Within PBEsol, a (100) slab of Cs3Ag2Cl3Br2 in I4/mmm, no. 139 (10.2 Å film) is found to have an ionization potential (IP) of 5.0 eV.
Within PBEsol, a (010) slab of Ba4SbI5 in C2/m, no. 12 (10.1 Å film) is found to have an ionization potential (IP) of 3.7 eV.
Within r2SCAN, a (100)-cut slab of CdHgS2 (cadmium mercury sulfide) (about 10 Å thick ({110} on the underlying cubic axes), with Se for the outermost S) is found to have an ionization potential (IP) of 5.7 eV.
Within rVV10, a sheet of CdI2 in P-3m1 (4 layers) is found to have an ionization potential (IP) of 6.4 eV.
A 2D sheet of PtSSe in P-3m1, no. 164 (2 layers) was studied in r2SCAN (remark: doubtful), where its ionization potential (IP) equals 6.2 eV.
Within HISS+SOC, a (110)-cut slab of Ba2CaTeO6 (about 12 Å thick, with Se for the outermost O) is found to have an ionization potential (IP) of 5.3 eV.
Within PBEsol, the (11-20) surface of RaGaAs in P3m1 (8.7 Å film) is found to have an ionization potential (IP) of 3.1 eV.
The (101) surface of KGaPo2 in I4/mcm (5.5 Å film) was studied in HSE06, where its ionization potential (IP) equals 4.7 eV.
A 2D sheet of In3GaTeSe3 was studied in vdW-DF-cx (remark: doubtful), where its ionization potential (IP) equals 5.9 eV.
A (110) slab of magnesium germanium nitride in I-42d, no. 122 (5.0 Å film) was studied in rev-vdW-DF2, where its ionization potential (IP) equals 5.3 eV.
A (11-20) slab of Cs3K2AuAs2 (cesium potassium gold arsenide) in R-3m, no. 166 (6.0 Å film) was studied in HSE06, where its ionization potential (IP) equals 1.3 eV.
Within r2SCAN, a 2D sheet of Sn3GeS4Se4 is found to have an ionization potential (IP) of 6.3 eV.